λ-MnO2, element: Na; r²SCAN+U; mean binding energy of Na in the voids 3.03 eV per atom; mean voltage on filling with Na 3.03 V; swelling on filling with Na 18.8 %